DFT results

Within MS0, strontium hafnium selenide (SrHfSe₃) (space group I4/mcm, no. 140) is found to have an enthalpy of formation of -1.62 eV atom⁻¹.